Calculated properties

## triclinic Pb2Hg4Se3S3 [P1]
r2SCAN meta-GGA results
cell volume per atom: 29.5 Å3/atom

## orthorhombic In3BP4 [Pmm2]
HSE06 hybrid DFT results
calculated minimum vertical band gap: 1.178 eV
hole effective mass (harmonic mean over directions): 0.200 m0